Computed values

1. fluorinated monoclinic HfO2(-111) surface (18.3 F/nm²), surface Hf atom (bonded to 4 F and 4 O; 2.2 Å below the adsorbate-free surface's top heavy atom) beside intact adsorbed EtCOOH, adsorbate coverage of 0.76 per nm²: r2SCAN ΔSCF on r2SCAN+rVV10 geometries (remark: its lab check passed, but had no case like this; the surface is metastable, as it has a lower form; its calibration, in a metal, may not carry over; a bond of the surface opens; less sure for a transition metal in a compound) Hf 4f7/2 BE (vs. E_vac of the adsorbate-free surface, one-point calibration to experiment) 24.74 eV